Na2ScBiSe2S2 [P2/m] (biaxially strained by +1.5% in the (001) plane) was studied in vdW-DF-cx, where its cell volume per atom equals 24 Å3/atom.

Within GGA-PBEsol, VMn2Ge [P4/mmm] is found to have a cell volume per atom of 12 Å3/atom.

Within OFR2, Cr2CN [Ama2] is found to have a ΔEf of -0.4 eV per atom.

lutetium phosphate [I4_1/amd] (lattice fixed to that of LuSbO4) was studied in N12, where its median optical transition energy equals 9.966 eV.

L10 manganese aluminum was studied in r²SCAN, where its ΔEf equals -0.3 eV per atom. Measurements on MnAl (phase not stated) find a formation enthalpy of -43.4 kJ/mol.

titanium dioxide(B) [C2/m] (+0.5% [100] uniaxial strain) was studied in r²SCAN, where its distance from O to its farthest first-shell neighbor equals 2.126 Å and its average lateral strain equals -0.156 %.

Within r²SCAN, Mn2B2Si [Cmmm] is found to have an average DOS within approximately ±0.2 eV of the Fermi level of 0.381 states/eV per atom.

Within MS0, Nb3B4 [Immm] (+1% biaxial strain in the (100) plane) is found to have an average DOS within approximately ±0.2 eV of the Fermi level of 0.298 states/eV per atom.

In3GaSb4 [R-3m] was studied in MACE-MPA-0 (machine-learned potential), where its Hill shear modulus equals 18.11 GPa, its modulus of elasticity (Hill average) equals 48.11 GPa, its elastic tensor component C11 equals 70.48 GPa, its elastic tensor component C12 equals 29.04 GPa, its elastic tensor component C13 equals 40.44 GPa and its elastic tensor component C33 equals 58.87 GPa.

AgIn3Sb2Te2 [P-4m2] was studied in r²SCAN, where its cell volume per atom equals 35 Å3/atom.

Within SevenNet-l3i5+D3(BJ) (machine-learned potential), magnesium tin nitride [Cm] is found to have a Hill shear modulus of 55.32 GPa, a modulus of elasticity (Hill average) of 143.6 GPa, a polycrystalline Poisson's ratio ν (Hill average) of 0.298, a polycrystalline longitudinal sound velocity of 6.152 km/s, a transverse elastic wave velocity in the polycrystal of 3.301 km/s and a Debye temperature from elastic wave velocities of 455.5 K.

Fr3HCl2 [P-3m1] was studied in HSEsol, where its bulk modulus equals 12 GPa.